DFT results

Calculations on ordered CuGa0.5Al1.5 (space group Pmmm) with PET-OMat-S (machine-learned potential) yield a shear modulus (VRH average) of 39.17 GPa and a Hill-averaged Young's modulus of 101.3 GPa.